Simulation summary

At the DFT-PBEsol level, orthorhombic GaAl3P3Sb (space group Amm2) shows a longitudinal speed of sound in a polycrystal of 6.201 km/s, a transverse speed of sound in a polycrystal of 3.486 km/s and an elastic Debye temperature of 410.0 K.
According to DFT-HSE06, monoclinic Sc6In2GaS3 (space group C2/m) has a longitudinal speed of sound in a polycrystal of 5.763 km/s, a transverse speed of sound in a polycrystal of 3.318 km/s and an elastic Debye temperature of 402.6 K.
According to PET-OMat-S (machine-learned potential), cubic ZrFeIrIn (space group F-43m) has a longitudinal speed of sound in a polycrystal of 4.662 km/s, a transverse speed of sound in a polycrystal of 2.493 km/s and an elastic Debye temperature of 324.9 K.
At the DFT-PBEsol level, orthorhombic Sc3Ir2Ag (space group Cmmm) shows a longitudinal speed of sound in a polycrystal of 4.643 km/s, a transverse speed of sound in a polycrystal of 2.315 km/s and an elastic Debye temperature of 300.1 K.
According to DFT-PBEsol, FeCoNi (space group I4mm) has a longitudinal speed of sound in a polycrystal of 5.974 km/s, a transverse speed of sound in a polycrystal of 3.012 km/s and an elastic Debye temperature of 456.5 K.
According to DFT-PBEsol, tetragonal Sr2Mo4Si3GeC2 (space group I4mm) has a longitudinal speed of sound in a polycrystal of 6.730 km/s, a transverse speed of sound in a polycrystal of 3.976 km/s and an elastic Debye temperature of 516.8 K.
According to DFT-PBEsol, triclinic MgZnHg2O4 (space group P-1) has a longitudinal speed of sound in a polycrystal of 4.021 km/s, a transverse speed of sound in a polycrystal of 1.978 km/s and an elastic Debye temperature of 280.7 K.
According to rVV10+SOC, orthorhombic MgZnTh2N4 (space group Pmm2) has a longitudinal speed of sound in a polycrystal of 4.587 km/s, a transverse speed of sound in a polycrystal of 2.463 km/s and an elastic Debye temperature of 324.1 K.
According to DFT-PBEsol, TiW2C2 (space group Immm) has a longitudinal speed of sound in a polycrystal of 6.161 km/s, a transverse speed of sound in a polycrystal of 3.525 km/s and an elastic Debye temperature of 515.9 K.
According to DFT-PBEsol, monoclinic Y2Tl2TeS3 (space group Cm) has a longitudinal speed of sound in a polycrystal of 3.510 km/s, a transverse speed of sound in a polycrystal of 1.994 km/s and an elastic Debye temperature of 220.2 K.
At the PET-OMat-S (machine-learned potential) level, ZrAgZn2 (space group Fm-3m) shows a longitudinal speed of sound in a polycrystal of 4.381 km/s, a transverse speed of sound in a polycrystal of 2.211 km/s and an elastic Debye temperature of 286.8 K.
According to DFT-PBEsol, cubic ScRh3C (space group Pm-3m) has a longitudinal speed of sound in a polycrystal of 6.390 km/s, a transverse speed of sound in a polycrystal of 3.313 km/s and an elastic Debye temperature of 466.5 K.
According to HSE12s, cubic Y6InBiO2 (space group Fm-3m) has a longitudinal speed of sound in a polycrystal of 4.141 km/s, a transverse speed of sound in a polycrystal of 1.867 km/s and an elastic Debye temperature of 224.4 K.
According to PET-MAD-S 1.6+D3(BJ) (machine-learned potential), cubic Cs2SrHgCl6 (space group Fm-3m) has a longitudinal speed of sound in a polycrystal of 3.226 km/s, a transverse speed of sound in a polycrystal of 1.585 km/s and an elastic Debye temperature of 165.9 K.
At the DFT-PBEsol level, Ca2Al2In (space group Immm) shows a longitudinal speed of sound in a polycrystal of 4.941 km/s, a transverse speed of sound in a polycrystal of 2.813 km/s and an elastic Debye temperature of 317.3 K.
According to DFT-PBEsol, monoclinic Mg2CdHgTe4 (space group Pm) has a longitudinal speed of sound in a polycrystal of 2.458 km/s, a transverse speed of sound in a polycrystal of 1.305 km/s and an elastic Debye temperature of 134.8 K.